First-principles data

Within AM05, AlCrFeRe (#47) (remark: doubtful: it includes the strain energy of another functional's geometry) is found to have an energy of mixing ΔE_mix (reference states: Cr2FeAl and Re2FeAl, both in space group Pmmm) of -8.862 meV/atom.

Within optB88-vdW, Al2CrFe2Re3 (#69) (remark: doubtful: it includes the strain energy of another functional's geometry) is found to have an energy of mixing ΔE_mix (reference states: Cr2FeAl and Re2FeAl, both in space group Pmmm) of 1.208 meV/atom.